First-principles data

## AgGeHf [I4/mmm]
DFT (r2SCAN) results
Bader volume averaged over Hf sites: 15.2 Å3
Bader volume averaged over Ag sites: 17.2 Å3
Bader volume averaged over Ge sites: 21.7 Å3

## FeHf<sub>2</sub>Sb [P2<sub>1</sub>/m]
DFT (r2SCAN) results
Bader volume averaged over Hf sites: 15.8 Å3
Bader volume averaged over Fe sites: 19.2 Å3
Bader volume averaged over Sb sites: 28.0 Å3

## Mg<sub>5</sub>Zr [C2/m]
DFT (r2SCAN) results
Bader volume averaged over Mg sites: 14.9 Å3
Bader volume averaged over Zr sites: 60.1 Å3

## La8ScIn2 [Immm]
DFT (r2SCAN) results
Bader volume averaged over La sites: 33.3 Å3
Bader volume averaged over Sc sites: 30.2 Å3
Bader volume averaged over In sites: 40.4 Å3